First-principles data

The band of the bend of OH bonded to three La (mixed with the antisymmetric La-O stretch of O bonded to Hf and three La; skeletal bend at La bonded to eight O; the 4th highest in wavenumber of 4 such; one mode per cell) at the reacting site before the step O-H* + O-HfCl3* → (O)2HfCl2* + HCl (earlier: HfCl4 binds at O-H and loses Cl as HCl) on hydroxyl-terminated hexagonal La₂O₃(0001) with a surface OH density of 10.0 nm⁻² (A_cell = 1.2 nm²) was studied in r2SCAN+rVV10 (remark: one of several forms of this termination; less sure, as it couples to atoms that were held), where its band composition (share of the assigned motion) equals 27 %.

Within r2SCAN molecular dynamics, the recoil ejection of HfF from the surface of initially bare monoclinic HfO2(-111), then modified (added HF: 3.1 per nm²) (kick along the outward normal to the group HfF as a whole, which has 5 Hf-O bonds to the surface and whose Hf lies 2.23 Å below the highest atom, 1.31 nm² cell at 0 K, one trajectory after a recoil of 25.49 eV, the departing fragment being the kicked atoms with any ligands that hung on them, less any that have broken away) is found to have a peak retarding force on the leaving fragment of 7.95 eV/Å and a vertical rise of the escaping fragment at the force maximum of 1.99 Å.

atomic Al adsorbed on Al-terminated γ-TiAl(110) precovered with 17.5 Al per nm² (lateral cell area: 1.37 nm²) was studied in rev-vdW-DF2, where its nearest-neighbour distance from adsorbate Al to surface Al equals 2.71 Å.

Ru(acac)3 adsorbed on hydroxylated anatase TiO2(001), with 4.7 terminal OH per nm² (undissociated, 0.39 molecules/nm²) was studied in r2SCAN+rVV10 (remark: not checked against measurements; the gap nearly closes, so it's sensitive to the cell and method; the real surface's reconstruction is left out), where its adsorption energy (negative if bound) equals -1.40 eV.